- FeGd4O4Se4 in C2/m, #12: r²SCAN PDOS(E_F) of gadolinium 5d orbitals per eV per atom of Gd 0.033, PDOS(E_F) of gadolinium 4f orbitals per eV per atom of Gd 0.007, PDOS(E_F) of iron 3d orbitals per eV per atom of Fe 0.14, PDOS(E_F) of oxygen 2p orbitals per eV per atom of O 0.020, PDOS(E_F) of selenium 4p orbitals per eV per atom of Se 0.47